First-principles data

When Au(In) in ZnInGaO4 (IGZO) [R3m, No. 160] (ordered model, neutral) is calculated with GGA-PBEsol (remark: its small supercell probably lowers the symmetry), the distance between Au and its 4 nearest O neighbours is 2.05 Å, the Au–O stretching force constant for the 4 nearest O neighbors is 10.4 eV/Å², the separation between gold and its 5th closest neighboring oxygen atom is 2.59 Å, the Au–O stretching force constant for the 5th nearest O atom is 1.2 eV/Å², the separation between gold and its 6th closest neighboring oxygen atom is 2.63 Å and the Au–O stretching force constant for the 6th nearest O atom is 0.9 eV/Å².